First-principles data

crystal; functional; R(W-O_LG) in the reactant, LG = leaving group [Å]; Wiberg-Mayer bond order to the leaving group (total); relaxed force constant of the bond that breaks [N/m]; QTAIM charge of the leaving ligand in the reactant [e]; electronic dissociation energy to frozen fragments [kJ/mol]
the gas-phase reaction W(OiPr)6 → W(OiPr)5 + OiPr; PBE0-D3(BJ); 1.917; 0.81; 297; -0.56; 430
gas-phase reaction WOCl4 → WCl4 + O; PBE0-D3(BJ); 1.662; 1.98; 1019; -0.75; 743
the gas-phase reaction WF(OH)5 → WF(OH)4 + OH; PBE0-D3(BJ); 1.933; 0.83; 319; -0.57; 445
gas-phase reaction WO2(OMe)2 → WO2(OMe) + OMe; PBE0-D3(BJ); 1.855; 0.90; 455; -0.53; 465